Crystal	Symmetry	System	Functional	Result
Ga2Ni4Li3	P-3m1, no. 164	(0001) surface plane, no spin	DFT-r2SCAN	surface energy 0.77 J/m2
TiHf3Ba4O12	Im-3m, no. 229	-	r²SCAN+rVV10	density 7.86 g/cm³; energy above competing phases 9 meV/atom; cohesive energy 7.06 eV/atom
Os5Pt	Cmmm	-	DFT-r2SCAN	mean energy of a set of vacancies 1.79 eV
Li4NpO5	I4/m	neutral O vacancy	r²SCAN+U	change of the net moment by a vacancy 0.00 μB
Fe2Ge3O8	P43212, no. 96	-	r²SCAN+U	largest atomic moment 3.31 μB; magnetisation 0.00 T; lead of parallel spins over the best other order -13 meV per magnetic atom
Al2Pd5Ce	I4/mmm, no. 139	(001) surface plane	RPBE	adsorption energy of H by RPBE -0.65 eV; adsorption energy of S by RPBE -2.28 eV; adsorption energy of H less that of S by RPBE 1.63 eV
stibioclaudetite (SbAsO3)	-	-	r²SCAN+rVV10	exfoliation energy 23.7 meV/Å²
La2CrN3	Immm	-	r²SCAN+rVV10	volume 15.2 Å³/atom
YTaAs2O12Se	Cc, no. 9	-	DFT-r2SCAN	depth of the self-trapped electron's level 3.87 eV; electron self-trapping energy 1.80 eV
Os3Pt	I4/mmm	-	DFT-r2SCAN	mean energy of a set of vacancies 1.71 eV
Ag2CaTe2	P-3m1, no. 164	-	r²SCAN+rVV10	density 6.28 g/cm³; energy above competing phases 23 meV/atom; cohesive energy 3.51 eV/atom
Y4SiTe3	Cmmm, no. 65	-	r²SCAN+rVV10	volume 28.2 Å³/atom
Pb5La2	Cmmm, no. 65	-	r²SCAN+rVV10	density 10.38 g/cm³; energy above competing phases -7 meV/atom; cohesive energy 4.05 eV/atom; states at Fermi level 0.43 per eV per atom
PdBr2F	Immm, no. 71	-	HSE06+D3	formation energy -0.56 eV/atom
Bi8K2Se13	C2/m, no. 12	-	r²SCAN+rVV10	bulk modulus 34 GPa
6H-TcBaO3	-	-	r²SCAN+rVV10	volume 13.4 Å³/atom